Simulation summary

Compound & Symmetry & Case & Method & Remark & Result \\
\hline
CsCdI2Br & Pmmm, #47 & - & GGA-PBEsol & - & maximum distance from Cs to its first-shell neighbors 4.825 angstrom \\
CsCdClI2 & Pmmm, #47 & - & GGA-PBE & - & maximum distance from Cs to its first-shell neighbors 4.487 angstrom \\
CsSrBr3 & Pnma, #62 & - & GGA-PBE & - & maximum distance from Cs to its first-shell neighbors 4.137 angstrom \\
Cs2LiVS4 & Fddd, #70 & +1.2% uniaxial strain parallel to [010] & GGA-PBEsol & - & maximum distance from Cs to its first-shell neighbors 3.835 angstrom; strain averaged over the two transverse directions -0.321 % \\
CsSb2Se4 & P-1, #2 & +2% equibiaxial strain in (001) & GGA-PBEsol & - & maximum distance from Cs to its first-shell neighbors 4.314 angstrom; strain along the (001) plane normal -1.739 % \\
CsCu2Br3 & Cmcm & +0.5% uniaxial strain along [010] & r²SCAN & - & maximum distance from Cs to its first-shell neighbors 3.844 angstrom; strain averaged over the two transverse directions -0.123 % \\
CsO & Immm, #71 & under an applied pressure of 4 GPa & GGA-PBE & - & maximum distance from Cs to its first-shell neighbors 3.005 angstrom; ΔV/V -12.86 % \\
Cs2MnSnTe4 & Fddd & +3.6% uniaxial strain along [010] & GGA-PBE & - & maximum distance from Cs to its first-shell neighbors 4.246 angstrom; strain averaged over the two transverse directions -0.851 % \\
CsHgSbSe3 & Cmc2_1, #36 & - & DFT-LDA & - & maximum distance from Cs to its first-shell neighbors 3.774 angstrom \\
CsLuTi2O6 & Amm2, #38 & under an applied pressure of 4.5 GPa & r²SCAN & - & maximum distance from Cs to its first-shell neighbors 3.045 angstrom; ΔV/V -4.168 % \\
Cs2TeSe2 & Cmc21 & +1.6% uniaxial strain along [010] & GGA-PBE & - & maximum distance from Cs to its first-shell neighbors 4.271 angstrom; strain averaged over the two transverse directions -0.471 % \\
Cs2SnBr2I4 & Imm2, #44 & -0.8% uniaxial strain parallel to [001] & GGA-PBE & - & maximum distance from Cs to its first-shell neighbors 4.241 angstrom; strain averaged over the two transverse directions 0.224 % \\
CsRb & P4/mmm & -3.6% biaxial strain in the (001) plane, other dimensions held & GGA-PBE & doubtful & maximum distance from Cs to its first-shell neighbors 6.345 angstrom \\
CsBa & C2/m, #12 & +0.5% uniaxial strain parallel to [010] & GGA-PBEsol & - & maximum distance from Cs to its first-shell neighbors 5.174 angstrom; strain averaged over the two transverse directions -0.137 % \\